Computed values

crystal; system; functional; result
free-standing pristine graphene; -; r2SCAN+rVV10; in-plane lattice constant 2.456 Å
wz-AlN:Mg,W with 25% Mg and 8.33% W as percentages of all cation sites; cell and ions relaxed to zero stress, single Al₃₂Mg₁₂W₄N₄₈ SQS cell; DFT-HSE06; longitudinal sound speed along c at open circuit 8.36 km/s